First-principles data

1. a-SiO2 with Si-CH3 species at an areal density of 4.1 nm⁻², etch step (*O)3Si(CH3) + HF(g) → (*O)3SiF + CH4(g) (HF replacing CH3), Si site, reactant r(Si-O) = 1.61, 1.64, 1.66 Å and r(Si-C) = 1.84 Å, rupture of the 1.84 Å bond, A_cell = 1.45 nm²: transition-state theory on r2SCAN+rVV10 (remark: this method missed its lab check on barriers; may include the release of crowding strain; one patch of a glass that a learned potential made; one site of one small amorphous model) log10 of the reaction rate per free site in s⁻¹ from the gas phase at 1 Torr and 25 °C -22.8, log10 of the reaction rate per free site in s⁻¹ from the gas phase at 1 Torr and 250 °C -12.0, log10 of the reaction rate per free site in s⁻¹ from the gas phase at 1 Torr and 600 °C -6.2, log10 of the forward rate constant (s⁻¹) at 25 °C, starting from the adsorbed reactant -20.2, log10 of the forward rate constant (s⁻¹) at 250 °C, starting from the adsorbed reactant -6.6, log10 of the forward rate constant (s⁻¹) at 600 °C, starting from the adsorbed reactant 0.6
2. Si(100)-2×1 with the dangling bond of every dimer atom saturated by one F, etch step (*Si)2(*SiF)SnF + HF(g) → (*Si)2SnF2 + *SiHF (HF breaking the Sn-Si dimer bond; Sn in place of the reacting Si atom), simulation cell of 1.18 nm²: transition-state theory on RPBE//r2SCAN+rVV10 (remark: r2SCAN+rVV10 missed its lab check on barriers) log10 of the reaction rate per free site in s⁻¹ from the gas phase at 1 Torr and 25 °C -16.2, log10 of the reaction rate per free site in s⁻¹ from the gas phase at 1 Torr and 250 °C -8.1, log10 of the reaction rate per free site in s⁻¹ from the gas phase at 1 Torr and 600 °C -3.6